Computed values

amorphous InGaZnO4 containing an O_i defect, site whose relaxed q = 0 state is a peroxy group, bonds in Å: first O to Zn 1.95 and 2.06, second O to Ga 1.90 and In 2.32; DD-PBE0 (remark: a learned potential made the glass; not checked against measurements, and a related check on crystals missed; a single hole may be bound too weakly; one site in one model); E_CBM - E(0/-) 0.30 eV; E_CBM - E(-/2-) 1.96 eV; E(0/-) - E_VBM 3.13 eV; E(-/2-) - E_VBM 1.47 eV